Computed values

| crystal | symmetry | method | result | experiment |
|---|---|---|---|---|
| Zr<sub>8</sub>Pb<sub>3</sub>Ca<sub>5</sub>O<sub>24</sub> | Pmc2<sub>1</sub>, orthorhombic | Boltzmann equation in r2SCAN | proportion of the phonon thermal conductivity due to interband tunnelling at 300 K in r2SCAN 64 %; mean phonon Γ/ω (r2SCAN, 300 K) 5.5 %; orientation-averaged phonon thermal conductivity at 300 K from r²SCAN Boltzmann transport calculations 1.35 W/(m·K) | - |
| ordered Mg<sub>0.5</sub>Zn<sub>0.5</sub>Cl<sub>2</sub> | P2<sub>1</sub>/c, monoclinic | Boltzmann equation in r2SCAN | proportion of the phonon thermal conductivity due to interband tunnelling at 300 K in r2SCAN 22 %; lattice thermal conductivity anisotropy ratio κ<sub>max</sub>/κ<sub>min</sub> at 300 K (BTE, r2SCAN) 1.87; 300 K lattice thermal conductivity (LTC) in the lowest-κ direction from r2SCAN Boltzmann transport calculations 0.64 W/(m·K); mean phonon Γ/ω (r2SCAN, 300 K) 4.6 %; orientation-averaged phonon thermal conductivity at 300 K from r²SCAN Boltzmann transport calculations 0.98 W/(m·K) | - |
| CdMg<sub>2</sub>As<sub>2</sub> | Ibca, orthorhombic | Boltzmann equation in r2SCAN | proportion of the phonon thermal conductivity due to interband tunnelling at 300 K in r2SCAN 14 %; lattice thermal conductivity anisotropy ratio κ<sub>max</sub>/κ<sub>min</sub> at 300 K (BTE, r2SCAN) 1.01; 300 K lattice thermal conductivity (LTC) in the lowest-κ direction from r2SCAN Boltzmann transport calculations 1.84 W/(m·K); mean phonon Γ/ω (r2SCAN, 300 K) 2.4 %; orientation-averaged phonon thermal conductivity at 300 K from r²SCAN Boltzmann transport calculations 1.85 W/(m·K) | - |
| AlCdCuS<sub>3</sub> | Cm, monoclinic | Boltzmann equation in r2SCAN | proportion of the phonon thermal conductivity due to interband tunnelling at 300 K in r2SCAN 2.00 %; lattice thermal conductivity anisotropy ratio κ<sub>max</sub>/κ<sub>min</sub> at 300 K (BTE, r2SCAN) 1.43; 300 K lattice thermal conductivity (LTC) in the lowest-κ direction from r2SCAN Boltzmann transport calculations 4.84 W/(m·K); mean phonon Γ/ω (r2SCAN, 300 K) 3.1 %; orientation-averaged phonon thermal conductivity at 300 K from r²SCAN Boltzmann transport calculations 5.73 W/(m·K) | - |
| GaAl3N4 | Pm | Boltzmann equation in r2SCAN | proportion of the phonon thermal conductivity due to interband tunnelling at 300 K in r2SCAN 0.00 %; lattice thermal conductivity anisotropy ratio κ<sub>max</sub>/κ<sub>min</sub> at 300 K (BTE, r2SCAN) 1.42; 300 K lattice thermal conductivity (LTC) in the lowest-κ direction from r2SCAN Boltzmann transport calculations 123.05 W/(m·K); mean phonon Γ/ω (r2SCAN, 300 K) 0.2 %; orientation-averaged phonon thermal conductivity at 300 K from r²SCAN Boltzmann transport calculations 142.88 W/(m·K) | - |
| FeCa<sub>6</sub>N<sub>5</sub> | R3c, rhombohedral | Boltzmann equation in r2SCAN | proportion of the phonon thermal conductivity due to interband tunnelling at 300 K in r2SCAN 32 %; mean phonon Γ/ω (r2SCAN, 300 K) 4.6 % | - |
| Al<sub>4</sub>AgY<sub>3</sub>Ba<sub>4</sub>O<sub>15</sub> | P6<sub>3</sub>mc, hexagonal | Boltzmann equation in r2SCAN | proportion of the phonon thermal conductivity due to interband tunnelling at 300 K in r2SCAN 47 %; lattice thermal conductivity anisotropy ratio κ<sub>max</sub>/κ<sub>min</sub> at 300 K (BTE, r2SCAN) 1.24; 300 K lattice thermal conductivity (LTC) in the lowest-κ direction from r2SCAN Boltzmann transport calculations 1.09 W/(m·K); mean phonon Γ/ω (r2SCAN, 300 K) 3.4 %; orientation-averaged phonon thermal conductivity at 300 K from r²SCAN Boltzmann transport calculations 1.17 W/(m·K) | - |
| Pd<sub>3</sub>K<sub>4</sub>Cs<sub>2</sub>C<sub>6</sub> | C2/m, monoclinic | Boltzmann equation in r2SCAN | proportion of the phonon thermal conductivity due to interband tunnelling at 300 K in r2SCAN 8.00 %; lattice thermal conductivity anisotropy ratio κ<sub>max</sub>/κ<sub>min</sub> at 300 K (BTE, r2SCAN) 11.44; 300 K lattice thermal conductivity (LTC) in the lowest-κ direction from r2SCAN Boltzmann transport calculations 0.84 W/(m·K); mean phonon Γ/ω (r2SCAN, 300 K) 4.1 %; orientation-averaged phonon thermal conductivity at 300 K from r²SCAN Boltzmann transport calculations 3.82 W/(m·K) | - |
| 2H-SiC | P6<sub>3</sub>mc, hexagonal | Boltzmann equation in r2SCAN | proportion of the phonon thermal conductivity due to interband tunnelling at 300 K in r2SCAN 0.00 %; lattice thermal conductivity anisotropy ratio κ<sub>max</sub>/κ<sub>min</sub> at 300 K (BTE, r2SCAN) 1.17; 300 K lattice thermal conductivity (LTC) in the lowest-κ direction from r2SCAN Boltzmann transport calculations 428.99 W/(m·K); mean phonon Γ/ω (r2SCAN, 300 K) 0.1 %; orientation-averaged phonon thermal conductivity at 300 K from r²SCAN Boltzmann transport calculations 477.40 W/(m·K) | SiC (6H, P63mc): thermal conductivity = 4.9 W/(cm K), or 490 W/(m K) (298 K) |
| Zn<sub>4</sub>Cd<sub>3</sub>HgMg<sub>4</sub>As<sub>8</sub> | C2/c, monoclinic | Boltzmann equation in r2SCAN | proportion of the phonon thermal conductivity due to interband tunnelling at 300 K in r2SCAN 56 %; lattice thermal conductivity anisotropy ratio κ<sub>max</sub>/κ<sub>min</sub> at 300 K (BTE, r2SCAN) 1.21; 300 K lattice thermal conductivity (LTC) in the lowest-κ direction from r2SCAN Boltzmann transport calculations 0.46 W/(m·K); mean phonon Γ/ω (r2SCAN, 300 K) 5.4 %; orientation-averaged phonon thermal conductivity at 300 K from r²SCAN Boltzmann transport calculations 0.52 W/(m·K) | - |
| Tl2Ca2Pb2Mg3Ge4S16 | I-42d | Boltzmann equation in r2SCAN | proportion of the phonon thermal conductivity due to interband tunnelling at 300 K in r2SCAN 49 %; lattice thermal conductivity anisotropy ratio κ<sub>max</sub>/κ<sub>min</sub> at 300 K (BTE, r2SCAN) 1.08; 300 K lattice thermal conductivity (LTC) in the lowest-κ direction from r2SCAN Boltzmann transport calculations 0.55 W/(m·K); mean phonon Γ/ω (r2SCAN, 300 K) 4.1 %; orientation-averaged phonon thermal conductivity at 300 K from r²SCAN Boltzmann transport calculations 0.56 W/(m·K) | - |